Simulation summary

When the gas-phase dissociative ionization e⁻ + ZnMe(OH) → Zn(OH)⁺ + CH3 + 2 e⁻ is calculated with PBE0-D3(BJ)//ωB97X-D3(BJ) (remark: not checked against measurements), the thermochemical reaction threshold ΔE(0 K) is 11.86 eV.
When the V(O)H⁻ + H dissociation channel of electron attachment to an isolated V(O)H2 molecule is calculated with r2SCAN-D4//ωB97X-D3(BJ) (remark: not checked against measurements), the thermochemical reaction threshold ΔE(0 K) is 1.23 eV.
When the gas-phase ion-pair formation e⁻ + MoO2(OMe) → MoO2⁻ + OCH3⁺ (rearranged) + e⁻ is calculated with B2GP-PLYP-D3(BJ)//ωB97X-D3(BJ) (remark: not checked against measurements), the thermochemical reaction threshold ΔE(0 K) is 9.84 eV.
When the gas-phase dissociative electron attachment e⁻ + TiH(NHMe)3 → TiH(NHMe)2⁻ + NHMe is calculated with B2GP-PLYP-D3(BJ)//ωB97X-D3(BJ) (remark: not checked against measurements), the thermochemical reaction threshold ΔE(0 K) is 3.68 eV.
We ran CCSD(T)//ωB97X-D3(BJ) on the SiH2(CF3)⁻ + H dissociation channel of electron attachment to an isolated SiH3(CF3) molecule (remark: not checked against measurements) and found that its thermochemical reaction threshold ΔE(0 K) is 1.72 eV.
We ran CCSD(T)//ωB97X-D3(BJ) on the ZnCl2⁻ + PH3 channel of dissociative attachment to ZnCl2(PH3) in the gas phase (remark: not checked against measurements) and found that its thermochemical reaction threshold ΔE(0 K) is -0.63 eV.
When the MnCl2⁻ + Cl dissociation channel of electron attachment to an isolated MnCl3 molecule is calculated with CCSD(T)//ωB97X-D3(BJ) (remark: not checked against measurements), the thermochemical reaction threshold ΔE(0 K) is 0.15 eV.
When dissociative electron ionisation of an isolated Co(CO)(NO)(N2) molecule into Co(CO)(N2)⁺, neutral NO and 2 outgoing electrons is calculated with B2GP-PLYP-D3(BJ)//ωB97X-D3(BJ) (remark: not checked against measurements), the thermochemical reaction threshold ΔE(0 K) is 8.02 eV.
We ran r2SCAN-D4//ωB97X-D3(BJ) on the gas-phase dissociative ionization e⁻ + dmp → (CH3)2NCH2CHCH2 + H⁺ + 2 e⁻ (parent molecule: 3-dimethylaminopropyl radical) (remark: not checked against measurements) and found that its thermochemical reaction threshold ΔE(0 K) is 15.20 eV.
When the gas-phase ion-pair formation e⁻ + CHCl2I → CCl2I⁺ + H⁻ + e⁻ is calculated with PBE0-D3(BJ)//ωB97X-D3(BJ) (remark: not checked against measurements), the thermochemical reaction threshold ΔE(0 K) is 10.96 eV.
We ran PBE0-D3(BJ)//ωB97X-D3(BJ) on the gas-phase ion-pair formation e⁻ + CuCp(OH) → Cu(OH)⁻ + Cp⁺ + e⁻ (remark: not checked against measurements; the double hybrid and the other functionals disagree) and found that its thermochemical reaction threshold ΔE(0 K) is 9.42 eV.
When dissociative electron ionisation of an isolated BaI molecule into Ba⁺, neutral I and 2 outgoing electrons is calculated with r2SCAN-D4//ωB97X-D3(BJ) (remark: not checked against measurements; the neutral has a lower form), the thermochemical reaction threshold ΔE(0 K) is 8.55 eV.
We ran ωB97M-V//ωB97X-D3(BJ) on the gas-phase ion-pair formation e⁻ + Si(vinyl)F2 → Si(vinyl)F⁺ + F⁻ + e⁻ (remark: not checked against measurements) and found that its thermochemical reaction threshold ΔE(0 K) is 10.28 eV.
We ran r2SCAN-D4//ωB97X-D3(BJ) on the formation of the GeCl2(OCH2CF3)⁺/Cl⁻ ion pair (cation rearranged) in electron collisions with free GeCl3(OCH2CF3) molecules (remark: not checked against measurements) and found that its thermochemical reaction threshold ΔE(0 K) is 8.15 eV.
When the gas-phase electron–BFI2 collision process yielding the BFI⁺ fragment ion, a neutral I atom and 2 free electrons is calculated with PBE0-D3(BJ)//ωB97X-D3(BJ) (remark: not checked against measurements), the thermochemical reaction threshold ΔE(0 K) is 10.90 eV.
When the gas-phase dissociative ionization e⁻ + GeH3(SiMe3) → GeH2(SiMe3)⁺ + H + 2 e⁻ is calculated with r2SCAN-D4//ωB97X-D3(BJ) (remark: not checked against measurements), the thermochemical reaction threshold ΔE(0 K) is 10.37 eV.